Calculated properties

AuGa2Mn [Pmma, No. 51] by r²SCAN => magnetization M 0.74 Bohr magnetons per atom
CoCu4Ni [P3m1, No. 156] by AM05 => magnetization M 0.35 Bohr magnetons per atom
AlAuTi, (11-20) slab, thickness ~11 Å, Ga replacing the outermost Al atoms by HSE => magnetization M 0.34 Bohr magnetons per atom
Co11Pb5 [Pm-3m, No. 221] by HSE => magnetization M 1.16 Bohr magnetons per atom
BaLaNiO6Ru [I-4, No. 82], (100) surface plane, 5.5 Å slab by HSE (remark: doubtful: the run may have ended in a false, metastable or unconverged electronic or spin state) => magnetization M 0.30 Bohr magnetons per atom
Co3SiU2 [P63/mmc, No. 194] by GGA-PBEsol => magnetization M 0.04 Bohr magnetons per atom
NiZn3Zr2, (10-10) slab, ca. 9 Å thick, in the ordered crystal's own setting, outermost Zn sites occupied by Hg by GGA-PBEsol => magnetization M 0.10 Bohr magnetons per atom
BiTeU [P4/nmm, No. 129], (100) surface plane, 8.7 Å slab by HSE => magnetization M 0.96 Bohr magnetons per atom
CuNi [C2/m, No. 12] by GGA-PBEsol => magnetization M 0.10 Bohr magnetons per atom
Co2CuRu [I-4m2, No. 119], (100) surface plane, 7.0 Å slab by rev-vdW-DF2 => magnetization M 1.18 Bohr magnetons per atom
AlCrSe3 [Cmc21, No. 36] by LDA => magnetization M 0.60 Bohr magnetons per atom
Cu2NiO5Si [C2/m, No. 12] by M06-SX => magnetization M 0.44 Bohr magnetons per atom
Sc2Co3Au4 [Fmmm] by BEEF-vdW => magnetization M 0.38 Bohr magnetons per atom
plutonium triiodide (PuI3) [Cmcm, No. 63], atomically thin sheet, 2L by rVV10 => magnetization M 1.25 Bohr magnetons per atom
RuTi3 [Fm-3m, No. 225], (110) surface plane, 11.0 Å slab by r²SCAN => magnetization M 0.71 Bohr magnetons per atom
RbSe2Sm [R-3m, No. 166] by HSE => magnetization M 1.25 Bohr magnetons per atom
F6FeMgSn [C2, No. 5], (100) surface plane, 7.9 Å slab by r2SCAN+rVV10 => magnetization M 0.44 Bohr magnetons per atom
RuCoNi2 [P-6m2] by WC => magnetization M 0.67 Bohr magnetons per atom
As3Fe2Ti4 [Amm2, No. 38], (010) surface plane, 5.5 Å slab by GGA-PBEsol => magnetization M 0.33 Bohr magnetons per atom
Co5Ir [Cm, No. 8], (010) surface plane, 7.6 Å slab by HSE => magnetization M 1.78 Bohr magnetons per atom
NpSb2Y [P4/mmm, No. 123] by PBEsol+SOC => magnetization M 0.86 Bohr magnetons per atom
CCo6Zn2 [P4/mmm, No. 123] by optPBE-vdW => magnetization M 0.65 Bohr magnetons per atom
double perovskite Ca2CrO6Sb, (010) surface plane, 11.0 Å slab by HSE12s => magnetization M 0.20 Bohr magnetons per atom
CrGaRuV [F-43m, No. 216], (110) surface plane, 6.3 Å slab by GGA-PBEsol (remark: doubtful) => magnetization M 0.53 Bohr magnetons per atom